Compound	Symmetry	System	Functional	Remark	Result
clean Ru(0001)	-	reaction HfCp(NMe2)3 → Hf(C5H5)(NMe2)2* + NMe2* (HfCp(NMe2)3 = (cyclopentadienyl)tris(dimethylamido)hafnium) at a full inhibitor layer of methanethiol (bound by MeSH → CH3S* + ½ H2; 6.3 per nm²), surface cell area 1.57 nm²	optB88-vdW//r2SCAN+rVV10	not checked against measurements; from a constrained structure, not a true saddle	ETS relative to the separated reactants 3.21 eV; activation energy Ea referenced to the adsorbed state 4.04 eV; ΔETS, inhibited minus uninhibited surface, each at its best site 4.91 eV
zircon (ZrSiO4)	-	P_Si center	DD-RSH-CAM	-	r_min(P–O), charge state q = +1 1.52 Å; P displacement from the ideal lattice site, charge state +1 0.00 Å; r_min(P–O), charge state q = -1 1.55 Å; P displacement from the ideal lattice site, charge state -1 1.12 Å; r_min(P–O), charge state q = -2 1.55 Å; P displacement from the ideal lattice site, charge state -2 1.13 Å
polar orthorhombic Hf0.5Zr0.5O2 (space group 29) with cation-site Mg at 3.12% and compensating O vacancies on 1.56% of the O sublattice	-	zero external stress, one special quasi-random Zr16Hf15MgO63 cell, domain-wall-free switching with interchange of the spacer and polar layers	r2SCAN+rVV10	this method missed its lab check; another path to the same state is lower; real films switch at far lower fields	intrinsic coercive field for forward switching, from the steepest slope of the energy path 17.6 MV/cm; theoretical intrinsic coercivity from the steepest slope of the polarization-reversal path, backward 14.5 MV/cm
gas-phase dissociative ionization e⁻ + AlMe2F → AlMeF + CH3⁺ + 2 e⁻	-	-	CCSD(T)//ωB97X-D3(BJ)	not checked against measurements	thermochemical threshold at 0 K 13.37 eV
Si3Ge in the P-4m2 structure with 0.694% substitution of Si by Sn (2.5×10²⁰ cm⁻³)	-	ordered alloy, periodic array of neutral dopants, site beside 2 Si and 2 Ge, at the undoped r2SCAN lattice, site symmetry mm2, no spin-orbit coupling	LAK on r2SCAN geometries	not checked against measurements; another form is close in energy, and other methods may prefer it	energy of the conduction valley at 0.33 of the way from Γ to Z relative to the band edge (undoped host) 0.156 eV; change on doping in the energy of the conduction valley at 0.33 of the way from Γ to Z relative to the band edge -0.001 eV
borophosphosilicate glass with a 3:2:14 molar ratio of boron to phosphorus to silicon (model composition Si28B6P4O75)	-	reaction B-O + H2O → B-OH + H-O of one molecule with one B-O bond, initial state with the molecule next to a single representative bond, d(B–O) = 1.35 Å, ∠B–O–Si = 142°, attacked B bonded to 3 O, leaving O to 1 B + 1 Si	r2SCAN+rVV10	the glass is a bond-switching model	atoms-in-molecules (AIM) charge on the B undergoing attack 2.44 e; atoms-in-molecules (AIM) net charge of the leaving oxygen -1.62 e; AIM charge on the oxygen atom from the reactant molecule -1.26 e; atoms-in-molecules (AIM) net charge of the transferred hydrogen 0.64 e
the gas-phase addition MoO2I2 + BH3 → MoH(O)(BH2O)I2	-	-	transition-state theory with Eckart tunneling on ωB97M-V//ωB97X-D3(BJ)	not checked against measurements; in ωB97M-V at 300 °C it's limited by collisions, so only an upper bound; one step's saddle wasn't found in DFT; overstated, as the saddle lies below the reactants; may be far slower at low pressure	log10(k∞/k_coll) at 100 °C 0.0; log10(k∞/k_coll) at 200 °C 0.0; log10(k∞/k_coll) at 300 °C 0.0; log10(k∞/k_coll) at 400 °C 0.0
sinoite (disilicon dinitride oxide)	-	Vac_O center, charge +1, spin 1/2, about Cs symmetry, nucleus: N with 3 Si at 1.69 to 1.75 Å, 1.69 Å from the atom with the most spin, mean of 2 alike, the higher in isotropic coupling's size of 2 such	DFT-HSE06	this charge is never the stable one	¹⁴N A-tensor eigenvalue of smallest magnitude 10.1 MHz; principal component of A(¹⁴N) with the second-largest magnitude 10.3 MHz; largest-magnitude principal component of the nitrogen-14 hyperfine interaction 18.6 MHz; core-polarization correction to the ¹⁴N Fermi-contact hyperfine coupling -2.53 MHz
beta-Ga2O3	C2/m	N on O's site next to a vacancy of O, in the lowest form on its migration path	DD-r2SCAN	a rival form or path lies close; not checked against measurements	algebraically smallest eigenvalue of Pij, the elastic dipole tensor, in the -1 charge state with EF at the valence-band edge (positive if the crystal expands) -6.4 eV; middle eigenvalue of the elastic dipole tensor, charge state -1, EF at the valence band maximum (positive for lattice expansion) 1.4 eV; largest principal value of the elastic dipole tensor in charge state -1 with the Fermi level at the VBM (positive for lattice expansion) 5.7 eV
gas-phase dissociation SnMeEt → SnMe + C2H5	-	-	PBE0-D3(BJ)//ωB97X-D3(BJ)	not checked against measurements	BDE at 0 K 2.08 eV
Si(110) with H termination away from the reaction site	-	reaction CH3* + H* → CH4(g) (recombinative desorption) at two bonded surface atoms (Si-CH3 and Si-H), 1.25 nm² supercell	rev-vdW-DF2//r2SCAN+rVV10	r2SCAN+rVV10 missed its lab check on barriers	Ea from the start of the path 2.84 eV; reverse barrier from the adsorbed products 1.22 eV
3C-silicon carbide	-	Vac_Si center, 3C polytype, charge +1, spin 1/2, about C2v symmetry, nucleus: Si with 4 C at 1.86 to 1.90 Å, 3.72 Å from the atom with the most spin, mean of 4 alike	r2SCAN on HSE06 geometries	a lower, rearranged state exists; the state is in doubt; may be spin-contaminated; the isotropic part lacks core polarization	²⁹Si Fermi contact term -16.3 MHz; axial component b of the ²⁹Si hyperfine tensor (A∥ = a + 2b) -0.73 MHz
4H-SiC(11-20) with an overlayer of SiO2	-	Si atom (bonded to 4 O at 1.61 to 1.64 Å; 2.8 Å from the defect's centre; 5.1 Å into the amorphous SiO2 from the interface) at an O vacancy (charge +2; 4.0 Å into the amorphous SiO2 from the interface) in a stack	PBEsol ΔSCF on HSE06 geometries	atoms' shifts narrowly missed their lab check; one small model of the interface; the frozen core made Si's shifts 12% too large in test molecules; includes this model's interface dipole	Si 2p binding energy shift with respect to the average in the interior of defect-free 4H-SiC 3.47 eV; initial-state component of the Si 2p binding-energy shift, referenced to the average peak position inside pristine 4H-SiC 1.97 eV; screening contribution to the Si 2p binding-energy shift, referenced to the average peak position inside the 4H-SiC without the defect 1.50 eV
amorphous Si3N4 with 4.3 NH2 and 4.3 NH per nm²	-	Mo(CO)6 adsorbed on a full inhibitor layer of acetylacetone (enol) (bound by Hacac + NH2* → C5H7O2* + NH3; 3.4 per nm²), 1.16 nm² cell, gas at 10 Pa	transition-state theory on ωB97M-V//r2SCAN+rVV10	not checked against measurements; one patch of a glass that a learned potential made; the slab has a lower form; with estimated vibrations	log10 of the equilibrium site occupancy (fraction of sites) by the intact molecule at 250 °C, neglecting reactions -8.2
clean TiN(100)	-	ordered monolayer of the phosphonic acid C10H6F17O3P (R-PO(OH)2 → RPO3H* + ½ H2, R = 1H,1H,2H,2H-perfluorodecyl), 3.74 molecules/nm², 2 per cell	r2SCAN+rVV10 on rev-vdW-DF2 geometries	this kind of calculation missed its lab check; such changes were mostly too negative	ΔWF upon coating 1.81 eV
Ru(acac) adsorbed on Ru/Si-terminated CsCl-type RuSi(110)	-	acac: acetylacetonate	r2SCAN+rVV10//rev-vdW-DF2	the same calculation in rev-vdW-DF2 missed its lab check	energy of formation from Ru(s), CH4(g), H2O(g) and H2(g) 6.18 eV